Calculated properties

RPBE//r2SCAN+rVV10 predicts that the reaction B(C2H5)2* → BC2H5* + H* + C2H4(g) (β-hydride elimination; the group's β H atom goes to a surface Ge atom that is three or more bonds from its site) at the two atoms of one dimer (Ge-B(C2H5)2 and Ge-H) on otherwise clean Ge(001)-2×1 (2.56 nm² cell) (remark: not checked against measurements; a spin crossing wasn't calculated; its electronic state is in doubt; the saddle covers only part of the step) has an E_act of 1.95 eV and a barrier for the back reaction of the adsorbed products of 0.28 eV.

r2SCAN+rVV10 gives the reaction I* + H* → HI(g) (recombinative desorption) at two top atoms that face each other across a trough (Si-I and Si-H) on otherwise H-covered Si(110) (1.25 nm² cell) (remark: this method missed its lab check on barriers; no saddle was found) an E_act of 3.17 eV.

rev-vdW-DF2//r2SCAN+rVV10 gives the reaction O-SbCl2* + Sb(SiMe3)3 → O-SbCl(Sb(SiMe3)2)* + SiMe3Cl (ligand swap with a co-reactant; following O-H* + SbCl3 → O-SbCl2* + HCl; the grafted Sb is bonded to one O of the surface) on α-cristobalite SiO2(101) surface with a single-silanol density of 4.9 nm⁻² (in-plane supercell area 1.63 nm²) (remark: not checked against measurements) an activation barrier relative to the adsorbed state of 0.83 eV, a relative energy of the transition state (zero = separated reactants) of -0.13 eV, a barrier for the back reaction of the adsorbed products of 1.42 eV and an overall activation energy, largest rise from any state to a later one, with desorption included of 0.83 eV.

ωB97M-V//r2SCAN+rVV10 with a CCSD(T) cluster correction gives the etch step (*N)2(*NH)Si(NH2) + HCl(g) → (*N)2(*NH)SiCl + NH3(g) (HCl replacing NH2) on beta-Si3N4 (0001) surface bearing 6.0 NH2 and 6.0 NH per nm² (1.50 nm² slab cell) (remark: r2SCAN+rVV10 missed its lab check on barriers; a higher saddle may lie on the way; the saddle covers only a later part of the step) an activation barrier relative to the adsorbed state of 1.82 eV, an apparent activation barrier relative to the separated reactants of 0.90 eV and an overall energy barrier, desorption included (largest energy rise from any state to any later state) of 1.82 eV.